DFT results

Crystal & Space group & Case & Functional & Remark & Result \\
\hline
4H-ZnS & P63mc & +2.25% shear strain between [1-100] and [11-20] & r2SCAN & - & average nearest-neighbour interatomic distance 2.330 Å; d$_{min}$(Zn–first shell) 2.329 Å; longest Zn bond length in the first coordination shell 2.339 Å \\
trigonal SrCrF$_{6}$ & No. 149 & at the lattice parameters of SrMoF$_{6}$ & r2SCAN & - & average nearest-neighbour interatomic distance 1.921 Å; mean distance d$_{avg}$ of the 6 nearest atoms from the Cr site 1.837 Å \\
zinc-blende CdSe & - & -3% equibiaxial strain in (110), other strain components zero & HSE06 & - & average nearest-neighbour interatomic distance 2.606 Å; d$_{min}$(Cd–first shell) 2.606 Å; longest Cd bond length in the first coordination shell 2.610 Å \\
hexagonal CaPtAs & No. 187 & at the lattice parameters of LaPtAs & r2SCAN & - & average nearest-neighbour interatomic distance 2.764 Å; mean distance d$_{avg}$ of the 12 nearest atoms from the Ca site 3.250 Å \\
rhombohedral ordered Mg$_{0.5}$Hg$_{0.5}$S & No. 160 & at the lattice parameters of MgCdS$_{2}$ & r2SCAN & - & average nearest-neighbour interatomic distance 2.473 Å; mean distance d$_{avg}$ of the 4 nearest atoms from the Hg site 2.545 Å \\
tetragonal ordered In$_{0.4}$Ga$_{0.4}$Al$_{0.2}$P & No. 119 & at the lattice parameters of In$_{2}$Ga$_{2}$AlAs$_{5}$ & r2SCAN & - & average nearest-neighbour interatomic distance 2.504 Å; mean distance d$_{avg}$ of the 4 nearest atoms from the P site 2.534 Å \\
tetragonal Ga$_{3}$NAs$_{2}$ & No. 119 & +1.5% equibiaxial strain in (001), other strain components zero & r2SCAN & - & average nearest-neighbour interatomic distance 2.272 Å; d$_{min}$(Ga–first shell) 2.131 Å \\
monoclinic Cs$_{2}$SrMg$_{2}$S$_{4}$ & No. 12 & +1.6% equibiaxial strain in (001), other strain components zero & HSE06 & - & average nearest-neighbour interatomic distance 2.753 Å; d$_{min}$(S–first shell) 2.395 Å; longest S bond length in the first coordination shell 2.526 Å \\
monoclinic CaPN & No. 11 & at the lattice parameters of CaAsN & PBEsol & - & average nearest-neighbour interatomic distance 1.923 Å; average first-shell bond length around the P site 1.658 Å \\
tetragonal GeBr$_{4}$ & No. 121 & at the lattice parameters of SiBr$_{4}$ & HSE06+D3 & - & average nearest-neighbour interatomic distance 2.276 Å; mean distance d$_{avg}$ of the 4 nearest atoms from the Ge site 2.276 Å \\
hexagonal ZrNbC & No. 189 & at the lattice parameters of ZrWC & r2SCAN & - & average nearest-neighbour interatomic distance 2.434 Å; mean distance d$_{avg}$ of the 12 nearest atoms from the Nb site 2.687 Å \\
triclinic AgSnI$_{3}$ & No. 1 & - & PBEsol & doubtful & average nearest-neighbour interatomic distance 2.884 Å; length of lattice vector a 4.384 Å; b 6.381 Å; c 7.306 Å \\
MgHgSe2 & P-4m2 & +3.6% biaxial strain in the (001) plane, other dimensions held & r2SCAN & - & average nearest-neighbour interatomic distance 2.665 Å; d$_{min}$(Se–first shell) 2.640 Å; longest Se bond length in the first coordination shell 2.740 Å \\
orthorhombic ordered BaZn$_{2}$AlSi$_{0.5}$Ge$_{0.5}$ & No. 38 & uniaxially strained by -2.25% along [001], zero transverse strain & r2SCAN & - & average nearest-neighbour interatomic distance 2.734 Å; d$_{min}$(Ge–first shell) 2.593 Å; longest Ge bond length in the first coordination shell 2.675 Å \\
rhombohedral ordered Rb$_{0.5}$K$_{0.5}$Ba$_{0.5}$Sr$_{0.5}$Br$_{3}$ & No. 146 & at the lattice parameters of RbKBaSrI$_{6}$ & r2SCAN & - & average nearest-neighbour interatomic distance 3.259 Å; mean distance d$_{avg}$ of the 4 nearest atoms from the Br site 3.514 Å \\
tetragonal ZrMo$_{2}$CN$_{2}$ & No. 107 & at the lattice parameters of ZrNb$_{2}$CN$_{2}$ & r2SCAN & - & average nearest-neighbour interatomic distance 2.151 Å; mean distance d$_{avg}$ of the 6 nearest atoms from the Mo site 2.266 Å \\
rhombohedral GeIn$_{2}$S$_{2}$Te$_{2}$ & No. 160 & at the lattice parameters of SnIn$_{2}$S$_{2}$Te$_{2}$ & rVV10 & - & average nearest-neighbour interatomic distance 2.821 Å; mean distance d$_{avg}$ of the 6 nearest atoms from the Ge site 3.032 Å \\
tetragonal MgBeGe$_{2}$P$_{4}$ & No. 82 & at the lattice parameters of MgBeSi$_{2}$P$_{4}$ & r2SCAN & - & average nearest-neighbour interatomic distance 2.240 Å; mean distance d$_{avg}$ of the 4 nearest atoms from the Ge site 2.307 Å \\
tetragonal AgSc$_{2}$AsSe$_{2}$ & No. 119 & at the lattice parameters of AgGa$_{2}$AsSe$_{2}$ & r2SCAN & - & average nearest-neighbour interatomic distance 2.496 Å; mean distance d$_{avg}$ of the 4 nearest atoms from the Sc site 2.505 Å \\
HfTaWMo & Pmmm & on the lattice of TiTaWMo & r2SCAN & - & average nearest-neighbour interatomic distance 2.759 Å; mean distance d$_{avg}$ of the 8 nearest atoms from the Hf site 2.766 Å \\
orthorhombic SnCdSeTe & No. 26 & at the lattice parameters of SnGeSeTe & rVV10 & - & average nearest-neighbour interatomic distance 2.839 Å; mean distance d$_{avg}$ of the 3 nearest atoms from the Cd site 2.832 Å \\
C38-type MnAlGe & - & +2% equibiaxial strain in (110), other strain components zero & r2SCAN & - & average nearest-neighbour interatomic distance 2.564 Å; d$_{min}$(Al–first shell) 2.547 Å; longest Al bond length in the first coordination shell 2.785 Å \\
monoclinic Ti$_{2}$S$_{3}$ & No. 12 & at the lattice parameters of Sc$_{2}$S$_{3}$ & r2SCAN & - & average nearest-neighbour interatomic distance 2.466 Å; mean distance d$_{avg}$ of the 6 nearest atoms from the Ti site 2.566 Å \\
rhombohedral AuBiS$_{2}$ & No. 166 & +1.5% equibiaxial strain in (0001), other strain components zero & r2SCAN & - & average nearest-neighbour interatomic distance 2.425 Å; d$_{min}$(Bi–first shell) 2.856 Å; longest Bi bond length in the first coordination shell 2.856 Å \\